potassium magnesium hydride K2MgH4 (space group I4/mmm); DFT (r2SCAN); rms displacement at 298 K (K, c): 0.128 Å; rms displacement at 298 K (K, perpendicular to c): 0.129 Å; rms displacement at 298 K (Mg, c): 0.110 Å; rms displacement at 298 K (Mg, perpendicular to c): 0.102 Å; rms displacement at 298 K (H, c): 0.171 Å; rms displacement at 298 K (H, perpendicular to c): 0.173 Å
copper scandium telluride CuScTe2 (space group C2/m), hole transport; r²SCAN + SOC (remark: The undoped crystal's own electrons and holes change the coefficient by 10 μV/K or more up to 10¹⁸ per cm³ at 300 K, up to 10¹⁹ at 600 K and up to 10²⁰ at 900 K, and the second set's often at heavier doping and lower temperature too. Those values hang on the gap, and on giving electrons and holes the same relaxation time. r2SCAN usually makes a gap too narrow. HSE06 gives these bands a gap of 0.48 eV); Seebeck coefficient at 600 K (doping 1e+18 per cm³): 60 μV/K; Seebeck coefficient at 600 K (doping 1e+19 per cm³): 110 μV/K; Seebeck coefficient at 600 K (doping 1e+20 per cm³): 131 μV/K
SnBSe3 (space group P1), temperature: 600 K; r²SCAN+rVV10; lattice thermal conductivity (a): 0.90 W/(m K); lattice thermal conductivity (b): 0.51 W/(m K); lattice thermal conductivity (c): 0.56 W/(m K)
tetragonal thallium indium diselenide, n-type carriers; HSE06 + SOC; Seebeck coefficient at 300 K (doping 1e+18 per cm³): -383 μV/K; Seebeck coefficient at 300 K (doping 1e+19 per cm³): -196 μV/K; Seebeck coefficient at 300 K (doping 1e+20 per cm³): -68 μV/K
BiAsS3 (space group Pnma); r²SCAN+rVV10 and r²SCAN; strongest infrared line: 85 cm-1; strongest infrared line's intensity: 1549 km/mol; total infrared intensity: 4189 km/mol; highest polar longitudinal frequency: 339 cm-1
gallium aluminum phosphide GaAlP2 (space group R3m); DFT (r2SCAN); powder d: 23.9 pm/V; largest d with pump and harmonic polarised alike: 34.1 pm/V; Miller ratio: 0.061 pm/V
magnesium tungsten nitride Mg3WN4 (space group Pmn2_1), hole transport; HSE06 + SOC; Seebeck coefficient at 300 K (doping 1e+18 per cm³): 682 μV/K; Seebeck coefficient at 300 K (doping 1e+19 per cm³): 484 μV/K; Seebeck coefficient at 300 K (doping 1e+20 per cm³): 291 μV/K; Seebeck coefficient at 300 K (doping 1e+21 per cm³): 132 μV/K
rubidium manganese oxide Rb2MnO3 (space group Cmcm); r²SCAN+U; rms displacement along one axis at 0 K (Rb): 0.050 Å; rms displacement along one axis at 0 K (Mn): 0.039 Å; rms displacement along one axis at 0 K (O): 0.066 Å
CuTaS3 (space group Pnma), holes; r²SCAN + SOC (remark: The undoped crystal's own electrons and holes change the coefficient by 10 μV/K or more up to 10¹⁹ per cm³ at 600 K and up to 10²⁰ at 900 K, and the second set's often at heavier doping and lower temperature too. Those values, of which some even have their sign reversed, hang on the gap, and on giving electrons and holes the same relaxation time. r2SCAN usually makes a gap too narrow. HSE06 gives these bands a gap of 1.15 eV); Seebeck coefficient at 600 K (doping 1e+18 per cm³): 250 μV/K; Seebeck coefficient at 600 K (doping 1e+19 per cm³): 506 μV/K; Seebeck coefficient at 600 K (doping 1e+20 per cm³): 325 μV/K; Seebeck coefficient at 600 K (doping 1e+21 per cm³): 140 μV/K
YScSi2O7 (space group C2); DFT (r2SCAN); mean on site force constant (Y): 250 N/m; mean on site force constant (Sc): 260 N/m; mean on site force constant (Si): 720 N/m; mean on site force constant (O): 308 N/m
ThP2S6 (space group P4_2/m), temperature: 600 K; r²SCAN+rVV10; lattice thermal conductivity: 0.97 W/(m K); isotopically pure lattice thermal conductivity: 0.97 W/(m K); lattice thermal conductivity in 100 nm grains: 0.75 W/(m K); lattice thermal diffusivity: 0.64 mm²/s; isochoric heat capacity: 1.51 MJ/(m³ K); heat capacity weighted anharmonic linewidth percent of frequency: 4.6
AgBi2Se3Cl (space group P2_1/m), n-type carriers; HSE06 + SOC; highest power factor over relaxation time (300 K): 8.0 ×10¹⁰ W/(m K² s); highest power factor over relaxation time (600 K): 18 ×10¹⁰ W/(m K² s); highest power factor over relaxation time (900 K): 27 ×10¹⁰ W/(m K² s)
MoSi2-type Hf2Cu, Hf 4f XPS peak, reference: hafnium, in space group 194; DFT (r2SCAN); binding energy from the Fermi level: 14.13 eV; binding energy shift: -0.07 eV; initial state part of the shift: -0.15 eV; screening part of the shift: 0.08 eV
rhombohedral sodium hexafluoroarsenate; hybrid DFT (HSE06); electronic permittivity: 1.82; refractive index: 1.35; birefringence: 0.002; reflectance below the gap: 0.022; electronic polarisability: 5.55 Å³ per formula unit
zinc indium gallium telluride ZnInGaTe4 (space group I-4); r²SCAN and r²SCAN+rVV10 (remark: signs depend on the cell's orientation); electrons' part of the Pockels coefficient (r63): -4.86 pm/V; electrons' part of the Pockels coefficient (r41): -5.00 pm/V; electrons' part of the Pockels coefficient (r51): 0.70 pm/V; electrons' part of the Pockels coefficient (r13): 0.68 pm/V
Nd2As4O9 (space group P-1); DFT (r2SCAN); highest phonon frequency: 845 cm-1; highest longitudinal phonon frequency at gamma: 845 cm-1; mean phonon frequency: 333 cm-1; Debye temperature of the mean phonon frequency: 638 K; widest phonon gap: 30 cm-1; zero point energy: 61.9 meV/atom